Simulation summary

| crystal | space group | method | electronic permittivity |
|---|---|---|---|
| P3 Rb2 | Fmmm, no. 69 | DFT-r2SCAN | 4.43 |